DFT results

| compound | space group | method | result |
|---|---|---|---|
| Cr₂Ir₃Rh₉Pd₂ intermetallic | Fmm2, No. 42 | r2SCAN | mean nearest-neighbour (NN) distance of iridium for a coordination number of 12 2.698 Å |
| Rh₂Ir₅Pt intermetallic | C222, No. 21 | r2SCAN | mean nearest-neighbour (NN) distance of iridium for a coordination number of 12 2.716 Å |
| W2Ni3IrCo2 | Pm | PBEsol | mean nearest-neighbour (NN) distance of iridium for a coordination number of 12 2.578 Å; mean nearest-neighbour (NN) distance of nickel for a coordination number of 12 2.564 Å |
| IrRh₅Co₈ intermetallic | C2, No. 5 | PBEsol | mean nearest-neighbour (NN) distance of iridium for a coordination number of 12 2.601 Å; mean nearest-neighbour (NN) distance of rhodium for a coordination number of 12 2.587 Å |
| Fe₅Ni₄Ir₂Ga intermetallic | P1, No. 1 | PBEsol | mean nearest-neighbour (NN) distance of iridium for a coordination number of 12 2.557 Å |
| Y2VIr2Rh | C2/m | r2SCAN | mean nearest-neighbour (NN) distance of iridium for a coordination number of 12 2.898 Å; mean nearest-neighbour (NN) distance of rhodium for a coordination number of 12 2.899 Å |